Task: estimate the HSE06 result for hexagonal Hf4ZnGaN2 (hafnium zinc gallium nitride) (P-6m2, hexagonal).
Answer: density of states within about 0.4 eV of the Fermi level 0.247 states/eV per atom